{"formula": "α-GeS", "case": "orbitals: Ge S", "xc": "r2SCAN+D4", "share of Ge p at the bottom of a free layer's empty states [%]": 78, "share of S s at the bottom of a free layer's empty states [%]": 6, "share of S p at the bottom of a free layer's empty states [%]": 8}
{"formula": "MgCu4Al8", "sg": "I4/mmm", "xc": "r2SCAN", "magnetic moment [μB/atom]": 0.00}
{"formula": "Ga knock-on atom in silicon strained by +1.5%", "xc": "PBEsol", "energy of the Frenkel pair [eV]": 4.89, "pair's relaxation volume [Å³]": -14.6}
{"formula": "Rb3Cu3As2", "sg": "R-3m", "xc": "HSE06", "theoretical band gap [eV]": 2.09}
{"formula": "tetragonal La₂Sb₃Sn(0 0 1) slab", "sg": "P4̄m2", "xc": "r2SCAN+rVV10", "work function [eV]": 4.00}
{"formula": "WS₂ grown in a hydrogen ambient (10^−4 bar, 800 °C, anion share 1) with Ta at a doping level of 10^20.7 cm⁻³ and given a post-growth anneal at 675 °C", "xc": "VASP (PBEsol with hybrid band edges)", "remark": "hydrogen from H2 or its compound with the anion, whichever gives it the lower chemical potential; an upper limit", "log10 of the compensating charge per cm³": 12}
{"formula": "monoclinic Ga₂O₄Sr", "sg": "P2₁/m", "xc": "r2SCAN", "density [g/cm³]": 5.47, "cohesive energy [eV/atom]": 5.09}
{"formula": "ThNi", "sg": "Pnma", "case": "(001) surface, no spin", "xc": "PBE", "work function [eV]": 3.05}
{"formula": "orthorhombic CaNiSi", "sg": "Pnma", "xc": "r2SCAN", "volume [Å³/atom]": 16.9}
{"formula": "MoSe₂–MoS₂ mixed crystal with 5% MoS₂ and Nb impurities at a density of 10^20.05 cm⁻³ (growth conditions: 1100 °C, anion share 0.5)", "xc": "VASP (PBEsol with hybrid band edges)", "remark": "an upper limit", "log10 of the compensating charge per cm³": 12}
{"formula": "monoclinic Cl₂S₂Ta", "sg": "C2/m", "xc": "HSE06+D3", "theoretical least direct gap [eV]": 2.20, "density [g/cm³]": 5.11, "energy above competing phases [meV/atom]": 20}
{"formula": "hexagonal CaO₉P₃Tl", "sg": "P6̄c2", "xc": "DD-r2SCANH with spin-orbit coupling", "theoretical band gap [eV]": 7.32}
{"formula": "zb-GaN layer (thickness d = 30 µm, doping N = 2 × 10¹⁵ cm⁻³)", "xc": "PBE bands corrected to HSE06 with PBE electron-phonon scattering, in energy-diffusion and device equations", "breakdown voltage [V]": 2730}
{"formula": "tetragonal NiSb₄Sm₂", "sg": "P4̄m2", "xc": "r2SCAN", "remark": "4f moments left out", "magnetic moment [μB/atom]": 0.00}
{"formula": "orthorhombic GaInS₃", "sg": "Cmc2₁", "xc": "r2SCAN+rVV10", "density [g/cm³]": 4.18, "energy above competing phases [meV/atom]": -9, "cohesive energy [eV/atom]": 3.78}
{"formula": "Ir/Co4/Cu1/Ag1 at −1.5% strain", "xc": "spin-polarised PBEsol", "work function [eV]": 4.64, "cap's work of separation [J/m²]": 3.79}
{"formula": "rhombohedral BCl₂NSr", "sg": "R3m", "xc": "r2SCAN+rVV10", "hole self-trapping energy [eV]": 0.13, "depth of the self-trapped hole's level [eV]": 1.28}
{"formula": "orthorhombic NdNiSn₂", "sg": "Cmcm", "xc": "r2SCAN", "volume [Å³/atom]": 22.8}
{"formula": "tetragonal AlMn", "sg": "P4/nmm", "xc": "PBE", "volume [Å³/atom]": 12.6}
{"formula": "cubic MgNi₂", "sg": "Fd3̄m", "xc": "r2SCAN", "formation energy [eV/atom]": -0.16, "measured": "MgNi2 (P63/mmc): formation enthalpy = -55.2 kJ/mol"}
{"formula": "cubic Cd₂O₄Si", "sg": "Fd3̄m", "xc": "r2SCAN", "formation energy [eV/atom]": -1.95}
{"formula": "Zr on nitride planes Al·Al·Al·Al·Ga·Ga·Ga on GaN at +0.5% strain, In in channel plane 4", "xc": "Our DFT code (PBE)", "remark": "planes in order from the GaN", "sheet density [10¹²/cm²]": 7.83, "least buckling of a nitride plane [Å]": 0.58, "depth of the electron gas [Å]": 8.08, "subband splitting [eV]": 0.931}
{"formula": "monoclinic BiBrI₂O₆", "sg": "C2", "xc": "r2SCAN", "density-of-states mass of the electrons [mₑ]": 1.82, "electron mass in the lightest direction [mₑ]": 0.55, "electron mass in the heaviest direction [mₑ]": 1.73, "electrons' distance to the next band at their edge [eV]": 0.83, "density-of-states mass of the holes [mₑ]": 1.58, "hole mass in the lightest direction [mₑ]": 1.41}
{"formula": "tetragonal MgRb₂SiTe₄", "sg": "I4̄2m", "xc": "HSE06", "theoretical least direct gap [eV]": 2.24}
{"formula": "tetragonal In₂O₁₀Te₂Zn", "sg": "P4₂/mnm", "xc": "r2SCAN", "electronic permittivity by r2SCAN": 4.11}
{"formula": "rhombohedral BiClS(101̄7) slab", "sg": "R3̄m", "xc": "r2SCAN+rVV10", "surface energy [J/m2]": 0.32}
{"formula": "germanium alloyed with 25% silicon and grown at 900 °C with 10^19.45 gallium atoms per cubic centimeter", "xc": "HSE (25% exact exchange in Si, 33% in Ge) defect energies with mass action", "remark": "in holes, at the solubility limit", "log10 of the doping limit per cm³": 20.56}
{"formula": "orthorhombic HfLuMgN₃", "sg": "Imm2", "xc": "r2SCAN", "formation energy [eV/atom]": -1.78}
{"formula": "tetragonal Pd₁₃Zr₇", "sg": "P4/mmm", "xc": "r2SCAN", "density [g/cm³]": 9.69, "energy above competing phases [meV/atom]": 11, "cohesive energy [eV/atom]": 5.43, "states at Fermi level [per eV per atom]": 0.52}
{"formula": "trigonal AgCl₆KTh", "sg": "P3̄", "case": "element: Ag, temperature: 600, vacancies: 0", "xc": "PET-MAD corrected by r2SCAN+rVV10, by classical dynamics", "remark": "an upper limit", "log tracer diffusion coefficient of Ag (or its upper limit) at 600 K in the perfect crystal [log₁₀ of cm²/s]": -5.67, "log10 of Ag's ionic conductivity (or its upper limit) at 600 K in the perfect crystal, in dynamics under a potential corrected by DFT [S/cm]": -0.80}
{"formula": "rhombohedral BiF₆Rb", "sg": "R3̄", "xc": "r2SCAN+rVV10", "density [g/cm³]": 5.34, "energy above competing phases [meV/atom]": -82, "cohesive energy [eV/atom]": 3.53}
{"formula": "rhombohedral B₂Ce₂Ir₅", "sg": "R3̄m", "xc": "PBE", "magnetic moment [μB/atom]": 0.00}